According to HISS, Cl incorporated on the C sublattice (Cl_C) in 3C-SiC (M_tot = 1 μ_B at q = +2, M_tot = 0 μ_B at q = +1) (remark: such values missed their lab check) has an emission FWHM at 0 K for electron capture in charge state +2 of 0.26 eV and an emission bandwidth at 0 K for hole capture by a center of charge +1 of 0.27 eV.

At the HSE level, a vacant Zn site (Va_Zn) in zinc blende ZnS (M_tot = 1 μ_B at q = -1, M_tot = 0 μ_B at q = -2) (remark: one charge is never the lowest (negative U); such values missed their lab check) shows an emission FWHM at 0 K for electron capture in charge state -1 of 0.24 eV and an emission bandwidth at 0 K for hole capture by a center of charge -2 of 0.16 eV.

According to DD-r2SCAN, Mo incorporated on the Al sublattice (Mo_Al) in alpha-Al2O3 (R-3c) (M_tot = 1 μ_B at q = +2, M_tot = 2 μ_B at q = +1) (remark: such values missed their lab check) has an emission FWHM at 0 K for electron capture in charge state +2 of 0.79 eV and an emission bandwidth at 0 K for hole capture by a center of charge +1 of 0.73 eV.

At the HSE level, Se incorporated on the O sublattice (Se_O) in monoclinic ZrO2 (P2_1/c) (oxygen site having 3 zirconium neighbours, mean distance 2.09 Å, excess of spin-up over spin-down worth 0 μB at charge 0 and 1 μB at charge -1) (remark: the host also self-traps holes; such values missed their lab check) shows an emission bandwidth at 0 K for hole capture by a center of charge -1 of 0.51 eV.